First-principles data

When a two-dimensional structure of Al<sub>8</sub>S<sub>3</sub>SeTe<sub>4</sub> is calculated with LDA, the hole eff. mass (directional harmonic avg.) is 0.217 m0.